Computed values

wurtzite gallium nitride, V_{N}-S_{N} pair, net spin 0 μB at charge +2 and 1 μB at charge +1 | HSE06 (remark: the pair isn't bound at some charges) | (2+/1+) defect level above the top of the valence band 2.39 eV | (2+/1+) defect level below the bottom of the conduction band 0.82 eV
Ge₄SSe₃ (space group P-1), K_{Ge}, an ordered alloy, on the 2i site with 1 S + 2 Se neighbours at a mean 2.53 Å | HSE06 + a hydrogenic model with r2SCAN's band mass (remark: not checked against measurements) | (0/1-) defect level above the top of the valence band 0.04 eV | (0/1-) defect level below the bottom of the conduction band 1.42 eV
rhombohedral lanthanum aluminate (space group R-3c), V_{O}-Mg_{Al} pair, in its lowest form at each charge | DD-r2SCAN (remark: not checked against measurements) | (1+/0) defect level above the top of the valence band 4.10 eV
monoclinic HfO2 (space group P21/c), Sr on Hf's site next to a vacancy of O, on the O site with 3 Hf neighbours at a mean 2.08 Å, net spin 0 μB at charge +2 and 1 μB at charge +1, in a metastable form at charge +1 | DD-r2SCAN (remark: one charge is never the lowest (negative U)) | (2+/1+) defect level above the top of the valence band 4.26 eV | (2+/1+) defect level below the bottom of the conduction band 2.32 eV